DFT results

Task: estimate the r2SCAN ΔSCF on HSE06 geometries result for an O atom (bonded to 2 Si at 1.59 to 1.78 Å with an angle of 120°; 2.3 Å from the defect's centre; 5.8 Å into the amorphous SiO2 from the other interface) at interstitial H (charge -1; 6.0 Å into the amorphous SiO2 from the interface) in a stack of SiO₂/Si(111) interface (remark: atoms' shifts narrowly missed their lab check; one small model of the interface).
Answer: oxygen 1s binding energy minus its average over the interior of the amorphous SiO₂ lacking the defect -2.51 eV

Task: estimate the HSE06 ΔSCF result for an O atom (bonded to 1 P at 1.70 Å and 2 Al at 1.93 to 1.94 Å; bonded to the added P; 0.9 Å into the amorphous Al2O3 from the interface) at P on In's site (charge 0; 0.4 Å into the InP from the interface) in a stack of Al2O3 on In-terminated InP(001) (remark: atoms' shifts narrowly missed their lab check; one small model of the interface; this charge may be bound only by the small cell).
Answer: oxygen 1s binding energy minus its average over the interior of the amorphous Al₂O₃ lacking the defect 0.60 eV

Task: estimate the HSE06 ΔSCF result for an O atom (bonded to 1 N at 1.48 Å and 2 Al at 1.83 to 1.96 Å; bonded to the added N; 1.3 Å into the amorphous Al2O3 from the interface) at an O vacancy with added N (charge +4; spin moment 1 μB; 0.4 Å into the amorphous Al2O3 from the interface) in a stack of amorphous Al₂O₃ film on amorphous InGaZnO₄ (remark: atoms' shifts narrowly missed their lab check; one small model of the interface; the mean of any spin-split line; includes a wider rearrangement of the stack; an unsure alignment; atoms move off their sites; the passivant doesn't stay bonded at the defect).
Answer: O 1s core-level shift relative to the same atom in the defect-free structure 3.70 eV

Task: estimate the r2SCAN ΔSCF on r2SCAN+rVV10 geometries result for an O atom (in C3H6O2; bonded to H and C; donating an H bond to O) of reacted EtCOOH (turned into C4H9O2 (with CH3 from the slab, on Si)) on amorphous SiO₂ bearing 2.1 trimethylsiloxy (OSiMe3) groups and 2.1 OH per nm² (coverage 0.69 per nm²) (remark: not checked against measurements; one small patch, and a learned potential made the glass; the surface is metastable, as it has a lower form; other products may be lower).
Answer: core-level O 1s binding-energy shift (relative to O bonded to H and C in gaseous EtCOOH) -2.66 eV, initial-state part of the O 1s shift (relative to O bonded to H and C in gaseous EtCOOH) -1.49 eV and final-state (screening) part of the O 1s shift (relative to O bonded to H and C in gaseous EtCOOH) -1.17 eV